tetragonal LaMn<sub>4</sub>Al<sub>8</sub> (space group I4/mmm), neutral antisite Al on the Mn sublattice (Al<sub>Mn</sub>), 26-atom supercell by GGA-PBEsol (remark: not the ground state) => average outward movement of the atoms coordinating the defect site 0.071 Å, maximum atomic displacement in the host lattice 0.118 Å
monoclinic PbAl<sub>2</sub>TiO<sub>6</sub> (space group C2/c), neutral vacant Ti site (Va<sub>Ti</sub>), 40-atom supercell by HSE => average outward movement of the atoms coordinating the defect site 0.456 Å, maximum atomic displacement in the host lattice 1.111 Å